Nb2SnC MAX phase (P63/mmc): theory against experiment

Young's modulus: calculated: DFT (PBE) 209 GPa; DFT (PBEsol) 229 GPa; HSE06 hybrid DFT 241 GPa; vdW-DF2 149 GPa; r2SCAN meta-GGA 215 GPa; revPBE 202 GPa; DFT-LDA 238 GPa; r2SCAN0 261 GPa; B3LYP 214 GPa; r2SCANh 235 GPa; revPBE+D3 246 GPa; r2SCAN+D4 221 GPa; PBE0 259 GPa; optB86b-vdW 217 GPa | expt.: 216 GPa (211 MAX phase)